First-principles data

Q: What does harmonic phonons (r²SCAN, with PBEsol+U's Born charges) give for Cu2NiO3 [Pmmn, orthorhombic]?
A: The r2SCAN ZPE is 57.4 meV atom⁻¹, the highest frequency in the r²SCAN phonon dispersion is 590 cm⁻¹, the minimum r2SCAN phonon frequency at cell-doubling zone-boundary points (negative if imaginary) is 42 cm⁻¹, the first phonon band gap edge ratio from r2SCAN (upper/lower, 1 when there is no gap) is 1 and the C_V per unit volume at 298 K (r²SCAN, harmonic) is 3.463 MJ/(m³·K).